Computed values

| Compound | Space group | System | lab value | Functional | Remark | Result |
|---|---|---|---|---|---|---|
| (100) CuFrO surface | Cmcm | 12.2 Å thick layer | - | HISS+SOC | - | calculated min. direct gap 2.045 eV |
| Al3Ga3PAs5 | Pm | - | - | HSE | - | calculated largest energy gap near the Fermi level 2.036 eV; calculated gap between the highest occupied and lowest unoccupied levels 2.036 eV |
| geikielite (TiMgO3) | - | Hf_Ti center, Hf doping level: 7.14% | undoped TiMgO3 (R-3): band gap = 3.7 eV (298 K) | HSE | - | calculated largest energy gap near the Fermi level 5.354 eV; calculated gap between the highest occupied and lowest unoccupied levels 5.354 eV |
| MoWTa2O11 | R3m | Nb_Ta center (site 2 of 2), 1 out of 4 | - | DSH | - | calculated largest energy gap near the Fermi level 5.348 eV; calculated gap between the highest occupied and lowest unoccupied levels 5.348 eV |
| HfSTe | - | Lu_Hf center (12-fold site) in a sheet, 1 out of 12 | - | r²SCAN | doubtful | E_vac − EF 5.5 eV |
| IrNi | R-3m | Pt substituting for Ni, 1 in 16 | - | r²SCAN | - | a-axis lattice constant 2.658 Å; c 12.47 Å; average bond length at the dopant site (12 nearest neighbors) 2.656 Å; relative change in mean atomic volume 1.169 % |
| (010) Al2Zn4Sc3 surface | C2/m | 8.6 Å thick layer | - | r²SCAN | - | density of states within about 0.2 eV of the Fermi energy 0.825 states/eV per atom |
| AlTaTiN | P-6m2 | - | - | GGA-PBEsol | - | bulk modulus K 191 GPa |